Calculated properties

With DFT-PBEsol, we obtain for Co3Cu3C2 (space group R32) a net magnetic moment of 0.13 μB/atom.
Calculations on ZnFeSr2O6 (space group Fm-3m) (at p = 6 GPa) with WC yield a net magnetic moment of 0.40 μB/atom.